Computed values

Crystal & Case & Theory & Remark & Result \\
\hline
Cu-doped Σ3 (112)[1-10] symmetric tilt grain boundary in bcc Mo & areal solute density 1/0.73 nm⁻² & r2SCAN & only its sign was checked against measurements & Rice-Wang strengthening energy per solute atom (positive = strengthening, negative = embrittling), solute in its most stable site on either fracture surface -0.82 eV; Δ(2γ_int), solute at its most stable site on either fracture surface -0.18 J m-2 \\
grain-boundary Ti in fcc Cu (Σ7 twist, (111) plane) & areal solute density 1/1.16 nm⁻² & r2SCAN & only its sign was checked against measurements & solute-induced change in the work of separation per solute atom in the Rice-Wang model, solute staying where cleavage leaves it (negative = embrittling) 0.43 eV; areal change in separation energy caused by the solute, with no solute rearrangement to other sites on the fracture surface 0.06 J m-2 \\
Cu at the hcp Ru (21-31) twin grain boundary & areal solute density 1/0.93 nm⁻² & PBEsol & only its sign in r2SCAN was checked against measurements & Rice-Wang strengthening energy per solute atom (positive = strengthening, negative = embrittling), solute in its most stable site on either fracture surface -0.86 eV \\